Compound & Case & Theory & Remark & Result \\
\hline
non-crystalline Al₂O₃ with 7.2 surface OH groups per square nanometer & MoO2Cl2 adsorbed on a full inhibitor layer of acetic acid (bound by AcOH + OH* → C2H3O2* + H2O; 5.4 per nm²), 1.11 nm² cell & r2SCAN+rVV10 & one patch of a glass that a learned potential made; the reference layer relaxed to a lower form; the slab has a lower form & shortest distance from the molecule's Mo to an inhibitor's O 2.19 Å; height of the precursor's Mo above the undisturbed layer's top heavy atom 1.4 Å; net Bader charge of the adsorbed molecule -0.11 e \\
non-crystalline HfO₂ with 6.7 surface OH groups per square nanometer & reaction OH* + OctSH → C8H17S* + H2O (OctSH = 1-octanethiol), 2.39 nm² cell, gas at 10 Pa & transition-state theory on ωB97M-V//r2SCAN+rVV10 & r2SCAN+rVV10 missed its lab check on sticking probabilities; a lower path may exist; one patch of a glass that a learned potential made & log10 of the net rate per site in s⁻¹, ignoring competing reactions (150 °C) 1.1; log10 of the net rate per site in s⁻¹, ignoring competing reactions (250 °C) 3.4; log10 of the net rate per site in s⁻¹, ignoring competing reactions (350 °C) 3.1; log10 of the net rate per site in s⁻¹, ignoring competing reactions (450 °C) 2.7 \\
amorphous WO₃ slab with a surface OH density of 4.1 per nm², modeling the native oxide on tungsten & HfCl4 adsorbed on a full inhibitor layer of trimethoxy(propyl)silane (bound by Si(nPr)(OMe)3 + H* → SiC5H13O2* + CH4O; 2.0 per nm²), 1.46 nm² cell & transition-state theory on optB88-vdW//r2SCAN+rVV10 & not checked against measurements; one patch of a glass that a learned potential made; with estimated vibrations & Arrhenius activation energy of molecular desorption (250 °C) 0.92 eV; log10 of the rate constant of molecular desorption in s⁻¹ (150 °C) 6.6; log10 of the rate constant of molecular desorption in s⁻¹ (250 °C) 8.8; log10 of the rate constant of molecular desorption in s⁻¹ (350 °C) 10.2 \\
bare Cu(111) & reaction Ru(C6H6)(chd) → C12H13Ru* + H* (by C-H scission; Ru(C6H6)(chd) = (benzene)(1,3-cyclohexadiene)ruthenium) at a full inhibitor layer of aniline (bound by aniline → C6H6N* + ½ H2; 5.4 per nm²), less one molecule per cell,, 1.48 nm² cell, gas at 10 Pa & transition-state theory on optB88-vdW//r2SCAN+rVV10 & not checked against measurements; a higher saddle may lie on the way; a surface atom is drawn up, over an unknown barrier; an unconfirmed saddle; assumes that the H is carried off; with estimated vibrations & log10 of the net rate per site in s⁻¹, ignoring competing reactions (150 °C) -32.0; log10 of the net rate per site in s⁻¹, ignoring competing reactions (250 °C) -26.0; log10 of the net rate per site in s⁻¹, ignoring competing reactions (350 °C) -21.9 \\
amorphous Si3N4 with 4.3 NH2 and 4.3 NH per nm² & reaction N-H* + Hf(NMe2)4 → N-Hf(NMe2)3* + HNMe2 (Hf(NMe2)4 = tetrakis(dimethylamido)hafnium) at a full inhibitor layer of pinacolborane (bound by HBpin + H* → BC6H12O2* + H2; 1.7 per nm²), 1.16 nm² cell, gas at 10 Pa & transition-state theory on r2SCAN+rVV10 & not checked against measurements; its edge-sharing tetrahedra may be unusually reactive; one patch of a glass that a learned potential made; the slab has a lower form; with estimated vibrations & log10 of the net rate per site in s⁻¹, ignoring competing reactions (150 °C) -14.6; log10 of the net rate per site in s⁻¹, ignoring competing reactions (250 °C) -13.4; log10 of the net rate per site in s⁻¹, ignoring competing reactions (350 °C) -12.6 \\
bare W(110) & reaction MoO2Cl2 → MoOCl2* + O* at a full inhibitor layer of butanethiol (bound by BuSH → C4H9S* + ½ H2; 6.1 per nm²), 1.48 nm² cell, gas at 10 Pa & transition-state theory on rev-vdW-DF2//r2SCAN+rVV10 & not checked against measurements; from a constrained structure, not a true saddle; the adsorbed precursor is ionized, so this holds only at about one per cell; the inhibitors move aside, over an unknown barrier; the top may be a constrained point on the way into the layer; with estimated vibrations & log10 of the net rate per site in s⁻¹, ignoring competing reactions (250 °C) -24.6; log10 of the net rate per site in s⁻¹, ignoring competing reactions (400 °C) -19.2; log10 of the net rate per site in s⁻¹, ignoring competing reactions (550 °C) -15.8 \\
hydroxylated (0001) surface of hexagonal La₂O₃ with 10.0 OH groups per nm² & reaction Ru(dmbd)(CO)3 → Ru(dmbd)(CO)2* + CO (Ru(dmbd)(CO)3 = tricarbonyl(2,3-dimethylbutadiene)ruthenium), 1.20 nm² cell, gas at 10 Pa & transition-state theory on ωB97M-V//r2SCAN+rVV10 & r2SCAN+rVV10 missed its lab check on sticking probabilities; a lower path may exist; the slab has a lower form; the surface has many forms, and lower ones may exist & Arrhenius activation energy of the reaction from the adsorbed state (250 °C) 1.56 eV; log10 of the rate constant of the reaction from the adsorbed state in s⁻¹ (250 °C) -2.5; log10 of the reverse rate constant in s⁻¹ (250 °C) 1.5; log10 of the reaction probability per collision (250 °C) -13.2 \\
TiN(100) (clean surface) & reaction Ru(tmm)(CO)3 → Ru(tmm)(CO)2* + CO* (Ru(tmm)(CO)3 = tricarbonyl(trimethylenemethane)ruthenium) at a full inhibitor layer of phenylphosphonic acid (bound by PhPO3H2 → PC6H6O3* + ½ H2; 4.5 per nm²), less one molecule per cell,, 1.78 nm² cell, gas at 10 Pa & transition-state theory on rev-vdW-DF2//r2SCAN+rVV10 & not checked against measurements; a higher saddle may lie on the way; from a constrained structure, not a true saddle; with estimated vibrations & log10 of the net rate per site in s⁻¹, ignoring competing reactions (150 °C) -31.4; log10 of the net rate per site in s⁻¹, ignoring competing reactions (250 °C) -25.9; log10 of the net rate per site in s⁻¹, ignoring competing reactions (350 °C) -22.1 \\
methylated amorphous SiO₂ with 2.8 × 10¹⁴ Si-CH₃/cm² and 1.4 × 10¹⁴ OH/cm² (SiOCH model) & reaction PhPO3H2 → C6H6O3P* + H* (by O-H scission, opening one of the surface's Si-O bonds; PhPO3H2 = phenylphosphonic acid), 1.45 nm² cell & HSE06-D3(BJ)//r2SCAN+rVV10 & r2SCAN+rVV10 missed its lab check on barriers; a lower path may exist; one patch of a glass that a learned potential made; the slab may have a lower form & activation barrier (from the adsorbed state) 1.83 eV \\
bare molybdenum(110) & reaction [C6H13S]* + MoO2Cl2 → Cl* + [C6H13S]MoO2Cl* at a full inhibitor layer of hexanethiol (bound by HexSH → C6H13S* + ½ H2; 5.9 per nm²), 1.54 nm² cell & optB88-vdW//r2SCAN+rVV10 & not checked against measurements; other bonds change too; the top may be a constrained point on the way into the layer & transition-state energy (relative to the separated reactants) 1.90 eV \\
bare ruthenium(0001) & reaction [C4H10O3Si]H* + Hf(NMe2)4 → [C4H10O3Si]Hf(NMe2)3* + HNMe2 (Hf(NMe2)4 = tetrakis(dimethylamido)hafnium) at a full inhibitor layer of butyltrihydroxysilane (bound by Si(nBu)(OH)3 → SiC4H11O3* + ½ H2; 5.1 per nm²), less one molecule per cell,, 1.57 nm² cell, gas at 10 Pa & transition-state theory on rev-vdW-DF2//r2SCAN+rVV10 & not checked against measurements; the reference layer relaxed to a lower form; with estimated vibrations & Arrhenius activation energy of the reaction from the adsorbed state (250 °C) 0.87 eV; log10 of the rate constant of the reaction from the adsorbed state in s⁻¹ (250 °C) 0.3; log10 of the reaction probability per collision (250 °C) -14.8 \\
bare WC(0001), ending in W & bis(ethylcyclopentadienyl)ruthenium adsorbed on a full inhibitor layer of (dimethylamino)trimethylsilane (bound by SiMe3(NMe2) → SiC4H12N* + CH3*; 1.1 per nm²), 0.88 nm² cell & transition-state theory on optB88-vdW//r2SCAN+rVV10 & not checked against measurements; crowded by its periodic images; with estimated vibrations & Arrhenius activation energy of molecular desorption (250 °C) 1.07 eV; log10 of the rate constant of molecular desorption in s⁻¹ (150 °C) 5.4; log10 of the rate constant of molecular desorption in s⁻¹ (250 °C) 7.9; log10 of the rate constant of molecular desorption in s⁻¹ (350 °C) 9.5 \\
wurtzite CoO(0001) with 5.7 bridging OH per nm² (a model of cobalt's native oxide) & reaction Ru(tmm)(CO)3 → C7H5O3Ru* + H* (by C-H scission, and then H2O leaves to the gas; Ru(tmm)(CO)3 = tricarbonyl(trimethylenemethane)ruthenium) at a full inhibitor layer of aniline (bound by aniline + OH* → C6H6N* + H2O; 3.6 per nm²), less one molecule per cell,, 1.40 nm² cell, gas at 10 Pa & transition-state theory on rev-vdW-DF2//r2SCAN+rVV10 & not checked against measurements; an unconfirmed saddle; other bonds change too; this method nearly closes the oxide's gap; with estimated vibrations & log10 of the reverse rate constant in s⁻¹ (250 °C) 12.0 \\